Task: estimate the DFT (r2SCAN) result for SiTi2 (I4/mcm, tetragonal) (substrate: TiN(111)).
Answer: misfit strain for the best simple lattice match to TiN(111) 5.4 % and minimum matching area on TiN(111) within 2% lattice mismatch 116 Å²